Computed values

With DFT (r2SCAN), we obtain for GdPdZn (P-62m, hexagonal) a modulus of rigidity of 29.1 GPa, an elastic modulus of 79.0 GPa, a ν of 0.36, a density ρ of 9.17 g/cc, an incompressibility K of 93.1 GPa and a universal anisotropic index of 0.19.
Calculations on BaMnSn2Se4 (Cmcm) with r2SCAN+rVV10 yield a modulus of rigidity of 15.2 GPa, an elastic modulus of 41.2 GPa, a ν of 0.36, a density ρ of 5.47 g/cc, an incompressibility K of 47.4 GPa and a universal anisotropic index of 4.6.
Calculations on MgAg4Sb (C2/m, monoclinic) with DFT (r2SCAN) yield a modulus of rigidity of 19.3 GPa, an elastic modulus of 53.4 GPa, a ν of 0.38, a density ρ of 8.40 g/cc, an incompressibility K of 76.6 GPa and a universal anisotropic index of 1.3.
With DFT (r2SCAN), we obtain for Y3CuGeS7 (P6_3, hexagonal) a modulus of rigidity of 32.5 GPa, an elastic modulus of 83.8 GPa, a ν of 0.29, a density ρ of 4.24 g/cc, an incompressibility K of 62.3 GPa and a universal anisotropic index of 1.5. In experiments on it, the density is 4.314 g/cm³ (hexagonal, calculated from lattice parameters, X-ray diffraction).
Calculations on LaScIn (P4/nmm, tetragonal) with DFT (r2SCAN) yield a modulus of rigidity of 16.4 GPa, an elastic modulus of 44.4 GPa, a ν of 0.35, a density ρ of 5.48 g/cc, an incompressibility K of 50.0 GPa and a universal anisotropic index of 2.5.
With DFT (r2SCAN), we obtain for ilmenite-type sodium metabismuthate a modulus of rigidity of 31.7 GPa, an elastic modulus of 82.4 GPa, a ν of 0.30, a density ρ of 6.49 g/cc, an incompressibility K of 60.0 GPa and a universal anisotropic index of 1.3. Experiment gives NaBiO3 (R-3) a density of 6.5 g/cm³ (given as relative density).
Calculations on Ba3AlAs3 (Cmce) with r2SCAN+rVV10 yield a modulus of rigidity of 19.9 GPa, an elastic modulus of 51.6 GPa, a ν of 0.29, a density ρ of 4.86 g/cc, an incompressibility K of 41.5 GPa and a universal anisotropic index of 0.47. Measurements on it find a density of 4.87 g/cm³ (orthorhombic, 200 K, from X-ray cell).
With DFT (r2SCAN), we obtain for Zr2IrZn (Amm2, orthorhombic) a modulus of rigidity of 53.0 GPa, an elastic modulus of 142 GPa, a ν of 0.34, a density ρ of 9.80 g/cc, an incompressibility K of 148 GPa and a universal anisotropic index of 1.8.
With DFT (r2SCAN), we obtain for Sr2Mg3Zn2 (C2/m) a modulus of rigidity of 15.5 GPa, an elastic modulus of 39.9 GPa, a ν of 0.29, a density ρ of 3.31 g/cc, an incompressibility K of 30.4 GPa and a universal anisotropic index of 1.4.
Calculations on BaPdIn6 (P4/mmm, tetragonal) with DFT (r2SCAN) yield a modulus of rigidity of 24.4 GPa, an elastic modulus of 63.4 GPa, a ν of 0.30, a density ρ of 7.28 g/cc, an incompressibility K of 52.4 GPa and a universal anisotropic index of 0.06.
With DFT (r2SCAN), we obtain for Pd7Se2 (P2_1/c, monoclinic) a modulus of rigidity of 32.6 GPa, an elastic modulus of 91.0 GPa, a ν of 0.40, a density ρ of 10.5 g/cc, an incompressibility K of 144 GPa and a universal anisotropic index of 0.57.
Calculations on C9H14O2 (P2_1, monoclinic) with r2SCAN+rVV10 yield a modulus of rigidity of 7.1 GPa, an elastic modulus of 17.7 GPa, a ν of 0.24, a density ρ of 1.29 g/cc, an incompressibility K of 11.0 GPa and a universal anisotropic index of 0.42.